Relaxed structures from a DFT study of C on As's site at the As core of the 30° Shockley partial in AlAs (F-43m)

They can include metastable forms and reference structures, such as a clean host or a free molecule. Learned potentials proposed many of the starting structures, and made any amorphous part.

The defect in the dipole's cell (Al288As287C, charge -3), relaxed in r2SCAN:
576
Lattice="21.4726 -19.6914 0.9582 20.3661 19.6914 -0.876 0 0 16.0645" pbc="T T T"
As 12.519 9.403 -0.384
Al 14.854 10.216 -0.259
Al 28.784 10.273 -0.317
As 17.222 6.129 -0.214
As 24.194 6.131 -0.18
Al 19.544 6.944 -0.179
Al 26.506 6.958 -0.234
As 19.527 9.404 -0.19
As 26.481 9.411 -0.236
Al 21.85 10.225 -0.185
As 14.882 12.683 -0.231
Al 17.217 13.5 -0.153
Al 24.184 13.512 -0.182
As 21.86 12.684 -0.147
As 17.28 15.96 -0.06
As 24.254 15.965 -0.119
Al 19.617 16.793 -0.033
As 12.879 -0.456 0.055
Al 12.972 -2.922 0.233
Al 26.905 -2.869 0.217
As 10.701 -3.772 0.324
Al 10.754 -6.191 0.428
As 31.695 -3.606 0.367
Al 31.675 -6.094 0.468
As 8.422 -6.986 0.583
Al 6.229 -2.891 0.67
Al 34.052 -2.826 0.827
As 6.25 -0.43 0.849
Al 3.987 0.402 0.933
As 41.245 -0.434 1.09
Al 38.961 0.405 1.142
As 34.213 -0.38 1.228
As 4.261 2.86 1.201
Al 6.649 3.605 1.271
As 6.673 6.094 1.365
Al 34.543 3.76 1.477
As 34.58 6.211 1.513
Al 9.014 6.904 1.538
As 32.237 3.022 1.633
Al 11.352 10.25 1.602
As 9.467 -0.554 1.709
As 11.443 2.796 1.663
As 13.712 6.124 1.7
Al 29.958 7.026 1.655
As 29.942 9.467 1.675
Al 13.752 3.653 1.775
Al 27.724 3.687 1.824
As 20.714 6.127 1.837
As 27.668 6.147 1.768
Al 16.039 6.941 1.782
Al 23.03 6.948 1.828
As 16.032 9.406 1.761
As 23.006 9.404 1.821
Al 18.361 10.223 1.816
Al 25.322 10.23 1.78
As 25.322 12.68 1.815
As 30.083 -0.434 1.914
As 18.459 2.853 1.882
As 25.422 2.855 1.889
Al 20.773 3.668 1.895
As 18.382 12.685 1.854
Al 20.712 13.507 1.871
Al 23.119 16.799 1.921
As 23.254 -0.429 2.034
Al 11.648 0.34 2.028
Al 18.585 0.395 2.028
Al 25.558 0.398 1.999
As 20.78 15.967 1.954
As 16.287 -0.421 2.057
As 18.754 -16.823 2.21
Al 21.074 -15.995 2.175
As 21.144 -13.533 2.249
Al 21.134 -6.155 2.245
As 21.065 -3.698 2.169
Al 16.405 -2.878 2.187
Al 23.383 -2.885 2.174
Al 16.527 -12.688 2.309
Al 23.472 -12.717 2.258
As 23.495 -10.254 2.281
As 16.53 -10.237 2.333
Al 18.843 -9.423 2.284
Al 25.825 -9.446 2.323
As 18.82 -6.967 2.263
As 25.816 -6.982 2.291
Al 14.17 -6.147 2.336
As 14.112 -3.697 2.278
As 28.098 -3.698 2.266
Al 30.422 -2.837 2.302
Al 32.213 0.67 2.3
Al 28.144 -6.159 2.361
Al 9.564 -2.871 2.357
As 30.502 -10.297 2.458
Al 11.889 -9.403 2.45
As 11.863 -6.958 2.47
As 32.845 -6.957 2.509
Al 7.271 -6.182 2.61
Al 35.19 -6.168 2.726
As 7.287 -3.747 2.676
As 35.247 -3.705 2.816
Al 37.606 -2.894 2.916
Al 7.561 0.353 2.855
As 2.868 -0.427 2.959
Al 0.577 0.404 3.027
As 37.81 -0.437 3.13
Al 35.513 0.373 3.223
As 7.819 2.807 3.303
As 35.661 2.858 3.445
Al 33.427 7.029 3.541
Al 10.191 3.57 3.602
As 10.186 6.067 3.581
As 12.521 9.408 3.634
Al 31.144 3.834 3.673
As 31.103 6.266 3.661
Al 12.513 6.924 3.686
Al 28.789 10.269 3.702
As 14.951 2.848 3.821
As 28.89 2.859 3.821
As 17.219 6.127 3.805
As 24.197 6.133 3.836
Al 19.542 6.943 3.839
Al 26.507 6.966 3.781
As 19.527 9.404 3.827
As 26.481 9.42 3.781
Al 14.856 10.225 3.758
Al 21.85 10.227 3.834
As 14.881 12.694 3.787
Al 24.191 13.512 3.842
As 21.947 2.851 3.914
Al 17.27 3.664 3.873
Al 24.254 3.674 3.889
As 21.866 12.685 3.871
Al 17.22 13.506 3.865
As 24.243 15.969 3.92
As 19.773 -0.425 4.042
As 26.692 -0.428 4.038
Al 15.083 0.389 4.048
Al 22.074 0.393 4.026
Al 28.994 0.381 3.958
As 17.287 15.968 3.962
Al 19.633 16.796 3.982
As 12.785 -0.43 4.113
As 22.233 -16.822 4.168
Al 17.601 -16 4.234
Al 24.576 -16.005 4.173
As 17.585 -3.696 4.202
As 24.57 -3.706 4.205
Al 19.889 -2.882 4.17
Al 26.893 -2.877 4.24
As 17.67 -13.535 4.3
As 24.638 -13.538 4.261
Al 19.987 -12.713 4.264
Al 26.981 -12.741 4.319
As 20.003 -10.251 4.288
As 27.005 -10.265 4.339
Al 15.368 -9.414 4.349
Al 22.325 -9.437 4.285
As 15.342 -6.965 4.335
As 22.309 -6.976 4.261
Al 24.632 -6.165 4.285
Al 17.648 -6.15 4.27
Al 12.931 -2.88 4.285
As 13.054 -10.217 4.441
Al 29.34 -9.444 4.444
As 29.35 -6.961 4.392
As 31.708 -3.597 4.378
Al 10.699 -6.099 4.485
Al 31.679 -6.09 4.483
As 10.625 -3.642 4.484
As 8.409 -6.981 4.614
Al 6.205 -2.888 4.732
Al 34.088 -2.857 4.828
As 6.373 -0.43 4.877
Al 32.278 0.67 4.89
Al 4.082 0.401 4.962
As 41.241 -0.429 5.102
Al 38.941 0.403 5.17
As 4.264 2.865 5.219
As 34.412 -0.447 5.262
Al 6.624 3.661 5.288
As 6.667 6.134 5.383
Al 34.565 3.765 5.475
As 34.589 6.214 5.527
Al 9.014 6.913 5.559
Al 11.352 10.252 5.619
As 11.408 2.781 5.679
As 32.278 3.001 5.653
As 13.702 6.111 5.72
Al 29.953 7.034 5.688
As 29.94 9.473 5.701
Al 13.73 3.635 5.797
Al 27.716 3.69 5.813
As 27.664 6.15 5.781
Al 16.031 6.934 5.799
Al 23.031 6.947 5.845
As 16.028 9.401 5.776
As 23.006 9.405 5.839
Al 18.358 10.219 5.832
Al 25.324 10.231 5.803
As 25.324 12.683 5.842
As 18.459 2.851 5.899
As 25.415 2.855 5.901
Al 20.773 3.667 5.913
As 20.714 6.126 5.854
As 18.383 12.681 5.868
Al 20.713 13.506 5.889
As 23.235 -0.434 6.049
As 30.275 -0.368 5.958
Al 18.592 0.392 6.033
Al 25.529 0.397 6.024
As 20.785 15.966 5.976
Al 23.124 16.8 5.962
As 16.297 -0.428 6.056
Al 11.6 0.334 6.15
As 18.752 -16.824 6.225
Al 21.078 -16 6.187
As 21.064 -3.701 6.194
Al 16.402 -2.884 6.206
Al 23.381 -2.888 6.195
As 21.147 -13.536 6.262
Al 16.533 -12.686 6.321
Al 23.476 -12.719 6.271
As 23.498 -10.253 6.295
As 16.532 -10.235 6.346
Al 18.844 -9.424 6.299
Al 25.83 -9.443 6.338
As 18.821 -6.969 6.278
As 25.824 -6.975 6.306
Al 14.171 -6.152 6.348
Al 21.134 -6.157 6.261
As 14.108 -3.704 6.291
As 28.123 -3.677 6.277
Al 30.451 -2.8 6.314
Al 28.154 -6.144 6.375
As 30.503 -10.291 6.477
Al 11.888 -9.402 6.462
As 11.861 -6.956 6.468
As 32.844 -6.955 6.526
Al 7.274 -6.178 6.655
As 7.29 -3.738 6.729
Al 9.582 -2.86 6.661
Al 35.188 -6.166 6.751
As 35.236 -3.702 6.854
Al 37.593 -2.886 6.935
Al 7.502 0.386 6.948
As 2.894 -0.423 6.961
Al 0.598 0.404 7.026
As 37.766 -0.425 7.17
As 9.658 -0.528 7.26
Al 35.468 0.434 7.3
As 7.774 2.842 7.311
As 35.663 2.894 7.469
Al 10.16 3.551 7.621
As 10.178 6.055 7.601
Al 33.424 7.025 7.555
Al 31.121 3.768 7.665
As 31.113 6.217 7.668
Al 12.504 6.913 7.704
As 12.517 9.399 7.651
Al 28.784 10.271 7.725
As 14.95 2.828 7.835
As 28.855 2.883 7.828
As 17.216 6.123 7.821
Al 26.506 6.957 7.799
As 19.524 9.402 7.844
As 26.48 9.41 7.8
Al 14.852 10.214 7.774
As 14.883 12.681 7.801
Al 29.026 0.433 7.91
As 21.951 2.848 7.931
Al 17.264 3.66 7.888
Al 24.258 3.674 7.907
As 24.195 6.13 7.853
Al 19.539 6.941 7.856
Al 21.848 10.225 7.852
As 21.86 12.684 7.89
Al 17.218 13.499 7.878
Al 24.185 13.513 7.867
As 26.726 -0.418 8.026
Al 22.075 0.39 8.044
As 17.284 15.96 7.968
As 24.257 15.97 7.96
Al 19.623 16.794 7.993
As 19.778 -0.43 8.051
Al 15.155 0.368 8.081
As 22.233 -16.822 8.184
Al 24.573 -16.006 8.193
As 17.565 -3.702 8.23
As 24.582 -3.702 8.219
Al 19.875 -2.887 8.191
Al 26.905 -2.87 8.248
As 12.891 -0.468 8.156
Al 17.611 -15.992 8.252
As 17.673 -13.529 8.316
As 24.637 -13.539 8.278
Al 19.991 -12.712 8.278
Al 26.977 -12.734 8.346
As 20.008 -10.251 8.302
Al 22.329 -9.436 8.3
As 15.343 -6.977 8.344
As 22.312 -6.975 8.276
Al 17.645 -6.155 8.284
Al 24.637 -6.163 8.3
Al 12.966 -2.927 8.341
As 27.001 -10.261 8.361
Al 15.363 -9.422 8.362
As 29.346 -6.961 8.41
As 31.696 -3.604 8.398
As 13.045 -10.215 8.461
Al 29.337 -9.442 8.462
Al 10.752 -6.189 8.544
Al 31.675 -6.091 8.501
As 8.419 -6.988 8.645
As 10.696 -3.77 8.65
Al 6.232 -2.892 8.796
Al 34.053 -2.824 8.855
As 6.29 -0.426 8.939
Al 4.017 0.402 9.018
As 41.261 -0.433 9.097
Al 38.972 0.405 9.161
As 4.247 2.866 9.248
As 34.211 -0.379 9.255
Al 6.611 3.654 9.32
As 6.661 6.127 9.411
Al 34.545 3.755 9.506
As 34.584 6.204 9.542
Al 9.009 6.91 9.576
Al 11.35 10.25 9.634
As 11.385 2.725 9.689
As 32.237 3.021 9.664
As 13.691 6.082 9.734
Al 29.959 7.026 9.69
As 29.947 9.465 9.71
Al 13.715 3.597 9.809
As 27.669 6.147 9.801
Al 16.02 6.917 9.815
As 16.02 9.388 9.794
Al 18.35 10.211 9.849
Al 25.322 10.223 9.819
As 30.081 -0.434 9.947
As 18.462 2.845 9.91
As 25.423 2.855 9.921
Al 20.773 3.666 9.927
Al 27.725 3.687 9.857
As 20.713 6.124 9.869
Al 23.03 6.945 9.862
As 23.004 9.399 9.855
As 18.371 12.675 9.887
As 25.315 12.669 9.858
Al 20.699 13.5 9.906
Al 25.56 0.398 10.03
As 20.754 15.96 9.992
Al 23.086 16.795 9.973
As 16.359 -0.449 10.076
As 23.257 -0.43 10.062
Al 11.595 0.268 10.145
Al 18.63 0.388 10.055
As 18.758 -16.823 10.24
Al 21.079 -15.997 10.204
As 21.074 -3.701 10.203
Al 16.376 -2.904 10.247
Al 23.389 -2.886 10.207
As 21.146 -13.534 10.279
Al 16.529 -12.69 10.337
Al 23.474 -12.719 10.289
As 23.495 -10.255 10.313
Al 18.844 -9.426 10.313
As 18.822 -6.971 10.293
As 25.815 -6.983 10.326
Al 21.135 -6.158 10.276
As 28.098 -3.697 10.298
Al 30.422 -2.837 10.334
Al 32.212 0.668 10.331
As 16.532 -10.238 10.36
Al 25.826 -9.448 10.36
Al 14.173 -6.166 10.358
Al 28.143 -6.158 10.394
As 14.079 -3.729 10.375
As 30.5 -10.293 10.494
Al 11.893 -9.405 10.502
As 32.844 -6.956 10.541
As 11.876 -6.973 10.551
Al 7.263 -6.197 10.686
Al 35.189 -6.169 10.756
As 7.342 -3.767 10.777
As 35.244 -3.705 10.846
Al 9.761 -3.193 10.941
Al 37.601 -2.894 10.942
As 2.827 -0.429 10.997
Al 7.38 0.348 11.024
As 37.811 -0.437 11.148
Al 0.547 0.407 11.054
Al 35.513 0.371 11.248
As 9.553 -0.711 11.252
As 7.788 2.798 11.329
As 35.661 2.855 11.475
Al 10.176 3.546 11.634
As 10.177 6.047 11.613
Al 33.432 7.014 11.572
Al 31.144 3.83 11.705
As 31.105 6.261 11.693
Al 12.505 6.911 11.714
As 12.515 9.397 11.664
Al 28.819 10.307 11.734
As 14.942 2.792 11.844
As 17.21 6.107 11.834
Al 26.517 6.979 11.813
As 26.506 9.436 11.813
Al 14.849 10.217 11.789
As 14.873 12.687 11.819
As 21.953 2.852 11.944
As 28.89 2.858 11.853
Al 17.258 3.64 11.898
Al 24.259 3.68 11.921
As 24.205 6.14 11.867
Al 19.534 6.931 11.87
As 19.518 9.392 11.858
Al 21.841 10.216 11.866
As 21.848 12.673 11.904
Al 17.209 13.5 11.897
Al 24.17 13.497 11.878
Al 28.993 0.38 11.991
As 17.266 15.962 11.994
As 24.208 15.95 11.959
Al 19.604 16.795 12.014
As 12.923 -0.597 12.08
As 19.796 -0.427 12.079
As 26.69 -0.427 12.072
Al 15.155 0.32 12.054
Al 22.09 0.394 12.06
As 22.222 -16.82 12.207
Al 24.563 -16.001 12.22
As 17.597 -3.708 12.234
As 24.573 -3.706 12.239
Al 19.897 -2.884 12.202
Al 17.6 -15.999 12.263
As 17.669 -13.534 12.331
As 24.632 -13.535 12.299
Al 19.986 -12.713 12.294
As 20.003 -10.251 12.32
Al 22.324 -9.437 12.317
As 22.308 -6.976 12.294
Al 17.649 -6.161 12.304
Al 24.632 -6.165 12.319
Al 12.611 -3.116 12.344
Al 26.895 -2.876 12.273
Al 26.976 -12.743 12.375
As 27.002 -10.267 12.382
Al 15.373 -9.419 12.381
As 15.347 -6.976 12.368
As 29.348 -6.961 12.426
As 31.708 -3.597 12.41
As 13.067 -10.24 12.473
Al 29.337 -9.444 12.48
Al 31.678 -6.09 12.515
Al 10.766 -5.86 12.512
C 10.77 -3.888 12.497
As 8.494 -6.941 12.646
Al 6.169 -2.924 12.781
Al 34.088 -2.857 12.86
Al 32.28 0.668 12.92
As 6.198 -0.454 12.998
Al 3.959 0.41 13.035
As 41.209 -0.43 13.128
Al 38.918 0.404 13.197
As 34.417 -0.447 13.292
As 4.248 2.865 13.265
Al 6.633 3.612 13.348
As 6.667 6.096 13.431
Al 34.566 3.76 13.508
As 34.591 6.207 13.562
Al 9.01 6.9 13.592
Al 11.349 10.247 13.649
As 11.441 2.774 13.699
As 32.278 2.999 13.685
As 13.708 6.111 13.745
Al 29.954 7.033 13.718
As 29.945 9.469 13.731
As 9.638 -0.724 13.806
Al 13.754 3.639 13.815
Al 27.716 3.691 13.845
As 27.665 6.15 13.813
Al 16.035 6.932 13.827
As 16.026 9.398 13.806
Al 25.328 10.23 13.828
As 18.462 2.847 13.926
As 25.416 2.856 13.934
Al 20.775 3.666 13.942
As 20.715 6.125 13.884
Al 23.032 6.947 13.874
As 23.009 9.403 13.868
Al 18.355 10.215 13.864
As 18.372 12.675 13.9
As 25.327 12.678 13.865
Al 20.699 13.499 13.92
As 30.275 -0.368 13.99
Al 11.805 0.333 14.027
As 20.749 15.957 14.005
Al 23.076 16.791 13.982
Al 9.822 -3.199 14.119
As 16.332 -0.438 14.092
As 23.236 -0.432 14.091
Al 18.616 0.39 14.07
Al 25.529 0.398 14.061
Al 21.065 -15.995 14.223
As 21.07 -3.701 14.226
Al 16.375 -2.895 14.206
Al 23.385 -2.886 14.228
As 18.742 -16.823 14.259
As 21.141 -13.532 14.296
Al 23.469 -12.715 14.307
As 23.495 -10.251 14.329
Al 18.845 -9.425 14.334
As 18.821 -6.97 14.316
As 25.823 -6.974 14.341
Al 21.133 -6.158 14.296
As 14.08 -3.73 14.268
As 28.123 -3.676 14.311
Al 30.452 -2.801 14.347
Al 16.533 -12.686 14.355
As 16.533 -10.235 14.383
Al 25.827 -9.442 14.376
As 11.866 -6.97 14.447
Al 14.17 -6.169 14.389
Al 28.153 -6.144 14.409
As 30.5 -10.301 14.509
Al 11.891 -9.404 14.473
As 32.84 -6.959 14.557
Al 7.276 -6.174 14.646
As 7.399 -3.744 14.696
Al 35.184 -6.169 14.783
As 35.23 -3.704 14.888
Al 37.586 -2.886 14.972
As 2.791 -0.435 15.006
Al 7.607 0.264 14.957
Al 0.528 0.412 15.066
As 37.762 -0.425 15.208
Al 35.465 0.433 15.336
As 7.851 2.743 15.34
As 35.659 2.893 15.506
As 10.189 6.051 15.626
Al 33.425 7.025 15.585
Al 10.208 3.55 15.655
Al 31.122 3.768 15.697
As 31.113 6.216 15.7
Al 12.513 6.919 15.73
Al 29.027 0.433 15.943
As 14.962 2.846 15.862
As 28.855 2.883 15.86
Al 17.276 3.666 15.915
Al 24.257 3.674 15.939
As 21.949 2.849 15.963
As 19.769 -0.427 16.103
As 26.727 -0.417 16.061
Al 15.145 0.386 16.071
Al 22.069 0.391 16.086
As 22.219 -16.817 16.218
Al 24.563 -16 16.232
As 17.56 -3.697 16.236
Al 19.873 -2.884 16.213
Al 17.606 -15.991 16.288
As 24.631 -13.534 16.313
Al 19.988 -12.71 16.314
As 20.006 -10.249 16.338
Al 22.327 -9.434 16.335
As 22.312 -6.973 16.31
Al 17.643 -6.151 16.32
Al 24.635 -6.16 16.333
As 24.581 -3.7 16.253
As 17.671 -13.528 16.351
Al 26.978 -12.746 16.382
As 27.002 -10.27 16.393
Al 15.363 -9.421 16.4
As 15.341 -6.974 16.392
As 29.346 -6.964 16.441
As 13.044 -10.214 16.482
Al 29.336 -9.447 16.493
